Computed values

compound	case	theory	remark	result
amorphous Zr2Al2O7	one triplet O2 molecule, at one cell's lowest site, centred 0.97 Å from the nearest atom of the undisturbed glass, closest contact O to Al 2.00 Å, at rest	r2SCAN+rVV10	a learned potential made the glass; bonds of the glass change; the search can miss sites where the gas takes an electron or reacts	harmonic wavenumber of the guest with the glass held still (highest mode) 1480 cm-1; harmonic wavenumber of the guest with the glass held still (2nd highest mode) 350 cm-1; harmonic wavenumber of the guest with the glass held still (3rd highest mode) 310 cm-1; harmonic wavenumber of the guest with the glass held still (4th highest mode) 260 cm-1; harmonic wavenumber of the guest with the glass held still (5th highest mode) 210 cm-1; harmonic wavenumber of the guest with the glass held still (6th highest mode) 160 cm-1
GeSe2 in the amorphous state	one HF molecule, saddle point at a single cell's diffusion bottleneck, whose center is 2.61 Å from the closest atom of the guest-free glass, closest contact d(H–Se) = 2.14 Å	r2SCAN+rVV10	a learned potential made the glass	harmonic wavenumber of the guest with the glass held still (highest mode) 3330 cm-1; harmonic wavenumber of the guest with the glass held still (2nd highest mode) 620 cm-1; harmonic wavenumber of the guest with the glass held still (3rd highest mode) 530 cm-1; harmonic wavenumber of the guest with the glass held still (4th highest mode) 230 cm-1; harmonic wavenumber of the guest with the glass held still (5th highest mode) 130 cm-1